CuSiAsS in P3m1, #156 by HSE06 -> magnetic moment per atom 0.0 μ_B/atom
NdAgCl4 in P3, #143, (10-12)-oriented surface by r²SCAN+rVV10 -> surface formation energy 0.5 J/m2
Cs16K2Ti4O17 in P-1, #2 by HSE06 -> theoretical bandgap energy 2.2 eV
Ba6Ti3Te2O18 in Immm, #71, (101)-oriented surface by r2SCAN -> surface formation energy 0.8 J/m2
CsBa2CaGe4 in Pmmn by r2SCAN -> shear elastic modulus 17 GPa, elastic modulus 42 GPa
Zn4Ga3Al5O16 in R32, #155 by HSE06 -> ΔEf -2.4 eV/atom
Pd2IrSbTe2 in Pnma, #62 by PBEsol -> magnetic moment per atom 0.0 μ_B/atom
CuO2 in Pnnm, #58 by r²SCAN+U+rVV10 -> crystal density 5.45 g/cc, decomposition energy ΔEd (compound minus competing phases) 158 meV atom⁻¹
TaNb2Ge2C2 in P63/mmc, #194 by r2SCAN -> crystal density 8.95 g/cc, decomposition energy ΔEd (compound minus competing phases) 84 meV atom⁻¹, cohesive energy per atom 6.69 eV/atom, DOS at the Fermi level 0.46 per eV per atom
LiNiAl2 in P4/mmm, #123, (110)-oriented surface, treated as non-magnetic by r2SCAN -> surface formation energy 1.2 J/m2
KW4N6 in P-6m2 by r2SCAN -> magnetic moment per atom 0.0 μ_B/atom
GaRuO4 in P21/c by HSE06 -> theoretical smallest direct gap 1.78 eV